Q: What does HSE06 give for Ge substituting for Si in CdSiP2 in I-42d (1 in 8) (remark: doubtful: it includes the strain energy of another functional's geometry)?
A: The substitution energy is 0.5 eV.

Task: estimate the HSE06 result for Se substituting for Sb in MgCuSb in Cmc21 (1 in 8).
Answer: substitution energy -0.1 eV

Q: What does PBEsol give for Ge substituting for W in WAl12 in Im-3 (1 in 4)?
A: The D(E) averaged from about 0.4 eV below to about 0.4 eV above EF is 0.327 states/eV per atom.

Task: estimate the TASK result for ordered Na0.75Li0.25O in Cm, #8 (remark: doubtful).
Answer: hole conductivity effective mass (directional harmonic mean) 5.802 m_0

Q: What does r2SCAN give for a Pb_{In} center in Ti5In2N3 in R-3m, #166 (site fraction 1/8)?
A: The a is 3.065 Å, the lattice constant c is 49.30 Å, the doped-site bond distance d_avg, averaged over the 12 nearest neighbours is 3.024 Å and the relative change in volume per atom is 0.337 %.

Task: estimate the HSE06 result for a (11-20) slab of InBiTe2 in R3m, #160 (11.0 Å thin film).
Answer: γ_surf 0.2 J m⁻²

Q: What does sX-LDA give for a 2D slab of MgSn7O8 in Amm2, #38 (2-layer) (remark: doubtful)?
A: The ionization energy is 4.8 eV.

Task: estimate the LDA result for a neutral Ru-on-Rh antisite (site 1 of 2) in RuRh3Al4 in Pmmm (32-atom cell).
Answer: D(E) averaged from about 0.4 eV below to about 0.4 eV above EF 0.258 states/eV per atom

Q: What does PBEsol give for a neutral Cu-on-Pt antisite (next to 4 Cu and 8 Pt) in Pt3Cu in Cmmm (32-atom cell, Cu-rich)?
A: The energy of formation is -0.1 eV.

Task: estimate the HISS result for a slab model of the (100) surface of Ti2Nb3Ru5 (thickness ≈ 13 Å, indexed as {211} in the underlying cubic cell).
Answer: D(E) averaged from about 0.2 eV below to about 0.2 eV above EF 0.508 states/eV per atom

Q: What does SevenNet-0 (machine-learned potential) give for Hf6C5O in C2/m, #12?
A: The formation energy from the elements is -1.3 eV atom⁻¹.

Q: What does HSEsol give for a (010) slab of Cu2SnS3 in Imm2, #44 (5.7 Å thin film) (remark: doubtful: this k-mesh is coarse for a metal)?
A: The electron affinity (EA) is 4.5 eV.

Task: estimate the optB88-vdW result for a V_{As}^× center in Sr5BiAs2 in I4/mcm, #140 (supercell size: 32 atoms).
Answer: D(E) averaged from about 0.4 eV below to about 0.4 eV above EF 0.346 states/eV per atom

Task: estimate the WC result for a (110) slab of LaPtAs in I41md, #109 (7.4 Å thin film).
Answer: electron affinity (EA) 3.4 eV

Task: estimate the HSE06 result for FrAlPo2 in C2/c.
Answer: formation energy from the elements -0.8 eV atom⁻¹

Q: What does r2SCAN give for a V_{Rh}^× center (14-fold site) in Ti2NbRh3 in P4/mmm, #123 (supercell size: 24 atoms)?
A: The average outward movement of the atoms coordinating the defect site is -0.043 Å and the largest host-atom relaxation distance is 0.120 Å.

Q: What does r2SCAN+SOC give for a neutral Nb vacancy (10-fold site) in a sheet of Nb3Se2 (45-atom cell, Nb-rich) (remark: doubtful)?
A: The energy of formation is 2.1 eV.

Task: estimate the PBEsol result for Ta2Ni2GeSi in Pmc21, #26.
Answer: D(E) averaged from about 0.4 eV below to about 0.4 eV above EF 0.558 states/eV per atom

Task: estimate the rMS-RPBEl result for a Sb_{In}^× center (site 3 of 3) in In3AlPSb3 in Pmm2, #25 (relative to the pure elements, supercell of 32 atoms) (remark: doubtful: it includes the strain energy of another functional's geometry).
Answer: energy of formation 1.6 eV

Task: estimate the r2SCAN result for a V_{Cl}^× center in AcOCl in P4/nmm, #129 (relative to the pure elements, supercell of 24 atoms).
Answer: energy of formation 4.8 eV

Q: What does PBEsol give for MgPd5Al4 in P4/mmm?
A: The bulk modulus K is 146 GPa.

Q: What does GW (G0W0@r2SCAN) give for a Se_{S} center (6-fold site) in ScTl2BiS4 in P2/m, #10 (site fraction 1/16)?
A: The calculated largest eigenvalue gap in the neighborhood of the Fermi level is 1.089 eV and the calculated energy separation between the highest filled and lowest empty states is 1.089 eV.

Q: What does r2SCAN give for MgIn6Sn2 in P-3m1, #164?
A: The average volume per atom is 27 Å³/atom.

Q: What does r2SCAN give for a neutral Pd-on-Cu antisite in RhPdCuAl in F-43m (32-atom cell, from the pure elements)?
A: The energy of formation is 0.8 eV.